| compound | space group | system | functional | remark | result |
|---|---|---|---|---|---|
| Ta3WN4 | P-6m2, #187 | - | rev-vdW-DF2 | - | density of states within about 0.2 eV of the Fermi level 0.305 states/eV per atom |
| Heusler Ni2ZnGe | - | - | HSEsol | - | density of states within about 0.2 eV of the Fermi level 0.320 states/eV per atom; mean Fermi velocity 9.536 10⁵ m/s |
| SrCu | Cmcm, #63 | - | BEEF-vdW | - | density of states within about 0.2 eV of the Fermi level 0.587 states/eV per atom; mean Fermi velocity 5.325 10⁵ m/s |
| PtAg5 | P4/mmm, #123 | - | PBEsol | - | density of states within about 0.2 eV of the Fermi level 0.341 states/eV per atom; Drude plasma energy (mean over directions) 7.461 eV; Drude plasma energy (in the basal plane) 7.781 eV; Drude plasma energy (along c) 6.777 eV; resistivity times mean free path, ρλ (mean over directions) 9.293 10⁻¹⁶ Ω m²; resistivity times mean free path, ρλ (in the basal plane) 8.285 10⁻¹⁶ Ω m² |
| NbRu4Al3 | Pmmm, #47 | - | SCAN | - | density of states within about 0.2 eV of the Fermi level 0.534 states/eV per atom |
| ScNb2Al | P4/mmm | - | optB88-vdW | doubtful: the average over energy may be far from the value at the Fermi level itself, and can even change the other way | density of states within about 0.2 eV of the Fermi level 0.770 states/eV per atom |
| YCuGa5 | P4/mmm, #123 | - | HSE06 | - | density of states within about 0.2 eV of the Fermi level 0.308 states/eV per atom |
| BeCdPb2Bi4 | I-4, #82 | - | PBEsol | - | density of states within about 0.2 eV of the Fermi level 0.248 states/eV per atom; shear modulus (Hill average) 11.66 GPa; Young's modulus (Hill average) 31.71 GPa; elastic constant C11 46.32 GPa; elastic constant C12 32.63 GPa; elastic constant C13 32.71 GPa |
| Ti3HfCN3 | P4/mmm | - | LDA | - | density of states within about 0.2 eV of the Fermi level 0.384 states/eV per atom |
| MoP | I41md | - | r2SCAN | - | density of states within about 0.2 eV of the Fermi level 0.565 states/eV per atom; mean Fermi velocity 4.203 10⁵ m/s; Drude plasma energy (mean over directions) 4.582 eV; Drude plasma energy (in the basal plane) 4.473 eV; Drude plasma energy (along c) 4.793 eV; resistivity times mean free path, ρλ (mean over directions) 11.02 10⁻¹⁶ Ω m² |
| TaWN | P31m, #157 | fixed TaNbN cell | rSCAN | - | density of states within about 0.2 eV of the Fermi level 0.451 states/eV per atom |
| Nb2Pd | I4/mcm | -2.4% biaxial strain in the (001) plane | LDA (VWN) | - | density of states within about 0.2 eV of the Fermi level 1.159 states/eV per atom |
| Pd3PtGe4 | Pm, #6 | - | r2SCAN+SOC | - | density of states within about 0.2 eV of the Fermi level 0.255 states/eV per atom |
| MoAs | P-6m2, #187 | fixed MoP cell | HSE06 | - | density of states within about 0.2 eV of the Fermi level 0.257 states/eV per atom; mean Fermi velocity 8.765 10⁵ m/s |
| TiHfV2N4 | P3m1, #156 | - | optB88-vdW | - | density of states within about 0.2 eV of the Fermi level 0.581 states/eV per atom |
| La2ZnO2 | I4/mmm, #139 | - | r2SCAN | - | density of states within about 0.2 eV of the Fermi level 0.507 states/eV per atom; Drude plasma energy (mean over directions) 3.447 eV; Drude plasma energy (in the basal plane) 4.055 eV; Drude plasma energy (along c) 1.663 eV; resistivity times mean free path, ρλ (mean over directions) 21.53 10⁻¹⁶ Ω m²; resistivity times mean free path, ρλ (in the basal plane) 16.01 10⁻¹⁶ Ω m² |